Computed values

Sc9HfAl2 (space group P4/mmm), neutral Sc-on-Al antisite, 24-atom cell, from the pure elements | r2SCAN-L (remark: doubtful: it includes the strain energy of another functional's geometry) | formation energy: 1.52 eV
K3TeH (space group Pm-3m, no. 221), neutral H_i, 40-atom simulation cell, with respect to the elemental phases | LDA (remark: doubtful: it includes the strain energy of another functional's geometry) | formation energy: 1.27 eV
HfTa3C2As2 (space group P3m1), neutral C vacancy (next to 6 Ta), 32-atom cell, from the pure elements | PET-MAD-S 1.6 (machine-learned potential) | formation energy: 1.74 eV
Cu3In7 (space group Im-3m, no. 229), neutral In_Cu, 40-atom host supercell, Cu-rich regime | HSE06 (remark: doubtful: it includes the strain energy of another functional's geometry) | formation energy: 1.19 eV
Nb2RhAl3 (space group P63/mmc, no. 194), neutral Va_Rh, 36-atom simulation cell, with respect to the elemental phases | GGA-PBEsol | formation energy: 3.06 eV
TiCrAlC (space group P-6m2), neutral C vacancy, 32-atom cell, from the pure elements | GGA-PBEsol (remark: doubtful: the cells may be in different spin or electronic states, so their differences needn't come from the stated change) | formation energy: 2.46 eV
4H hexagonal perovskite BaCrO3, neutral Va_Ba (site 1 of 2), 40-atom simulation cell, with respect to the elemental phases | GGA-PBEsol (remark: not the ground state) | formation energy: 6.28 eV
Fr2AsP2 (space group Fmmm, no. 69), neutral Va_P, 30-atom simulation cell, with respect to the elemental phases | r²SCAN | formation energy: 1.66 eV
Rb2ThAg2Se4 (space group C2/m, no. 12), neutral Se_Ag, 27-atom simulation cell, with respect to the elemental phases | r²SCAN | formation energy: 1.26 eV
Ti6NiBi2 (space group P31m, no. 157), neutral Ni_i, 27-atom simulation cell, with respect to the elemental phases | r²SCAN | formation energy: 0.26 eV
MgO8Cl2 (space group P21/c, no. 14), neutral Va_O (site 4 of 4), 44-atom simulation cell, with respect to the elemental phases | LDA (remark: doubtful: it includes the strain energy of another functional's geometry) | formation energy: 1.13 eV
Ti5Ge3N (space group P63/mcm, no. 193), neutral O_i, 36-atom simulation cell, with respect to the elemental phases | r²SCAN | formation energy: -1.58 eV
Ba4CaAl5Sn (space group P-6m2, no. 187), neutral Ba_i, 33-atom simulation cell, with respect to the elemental phases | LDA (remark: doubtful: it includes the strain energy of another functional's geometry) | formation energy: 1.17 eV
Pd4PtNiGe3 (space group P1, no. 1), neutral Va_Ge (site 1 of 3), 27-atom simulation cell, with respect to the elemental phases | GGA-PBEsol | formation energy: 2.72 eV
ordered TaW0.25Mo0.75 (space group Pmmm, no. 47), neutral Va_Mo (site 2 of 2), 32-atom simulation cell, with respect to the elemental phases | GGA-PBEsol | formation energy: 3.53 eV
Ba3Hf2MnO9 (space group P-3m1), neutral H interstitial, 30-atom cell, from the pure elements | GGA-PBEsol | formation energy: 0.78 eV
Ag3GaTe4 (space group I-42m, no. 121), neutral B_i, 32-atom simulation cell, with respect to the elemental phases | GGA-PBEsol | formation energy: 1.49 eV
Ag8CuIn3 (space group P3m1, no. 156), neutral Ag_Cu, 48-atom simulation cell, with respect to the elemental phases | r2SCAN+rVV10+SOC (remark: doubtful: it includes the strain energy of another functional's geometry) | formation energy: -0.78 eV
Co9B2Ge4 (space group I-42m, no. 121), neutral Va_B, 30-atom simulation cell, with respect to the elemental phases | GGA-PBEsol | formation energy: 2.19 eV
TiTe (space group P4/nmm), neutral Ti vacancy, 32-atom cell, Te-rich | PET-OMAD-S (machine-learned potential) (remark: doubtful: it includes the strain energy of another functional's geometry) | formation energy: 0.19 eV
Pb7S5SeTe (space group Cm, no. 8), neutral Va_Pb (site 4 of 7), 42-atom simulation cell, with respect to the elemental phases | r2SCAN+rVV10 | formation energy: 2.50 eV
Cu2CdGeS2Te2 (space group Fmm2, no. 42), neutral S_i, 32-atom simulation cell, with respect to the elemental phases | r2SCAN+SOC (remark: doubtful: it includes the strain energy of another functional's geometry) | formation energy: 1.24 eV
Mg2ZnIn8 (space group P4/mmm, no. 123), neutral Zn_Mg, 33-atom simulation cell, with respect to the elemental phases | SevenNet-0 (machine-learned potential) | formation energy: 0.47 eV
Ti3MoAl2 (space group P-3m1), neutral Al vacancy, 54-atom cell, from the pure elements | PET-MAD-S 1.6 (machine-learned potential) | formation energy: 2.34 eV
Cd5ZnS2Se4 (space group P31m, no. 157), neutral Va_Se (site 1 of 2), 36-atom simulation cell, with respect to the elemental phases | HSE06 (remark: doubtful: it includes the strain energy of another functional's geometry) | formation energy: 3.14 eV
MnPdCu4 (space group F-43m, no. 216), neutral Mn_Pd, 24-atom simulation cell, with respect to the elemental phases | GGA-PBEsol | formation energy: 1.26 eV
Sr4Pd5Zn3 (space group P-6m2, no. 187), neutral Va_Zn (site 1 of 2), 36-atom simulation cell, with respect to the elemental phases | MACE-MPA-0 (machine-learned potential) | formation energy: 0.96 eV
HfPt2NiSi4 (space group Pm, no. 6), neutral Hf_Ni, 32-atom simulation cell, with respect to the elemental phases | MACE-MPA-0 (machine-learned potential) | formation energy: 0.22 eV
Pd5Sn (space group R32, no. 155), neutral Sn_Pd (next to 10 Pd and 2 Sn), 24-atom host supercell, Sn-rich regime | r²SCAN | formation energy: -1.15 eV
ordered In0.4Al0.6P0.2As0.8 (space group R3m, no. 160), neutral Va_As (next to 4 In), 40-atom simulation cell, with respect to the elemental phases | LDA (remark: doubtful: it includes the strain energy of another functional's geometry) | formation energy: 2.37 eV
Ag4GaSn (space group C2/m, no. 12), neutral Va_Ag (next to 7 Ag, 1 Ga and 4 Sn), 24-atom simulation cell, with respect to the elemental phases | r²SCAN | formation energy: 0.22 eV
Ca2Pd3Sb4 (space group I4/mmm), neutral Sb-on-Pd antisite (site 3 of 3), 36-atom cell, from the pure elements | rev-vdW-DF2 (remark: doubtful: it includes the strain energy of another functional's geometry) | formation energy: 2.20 eV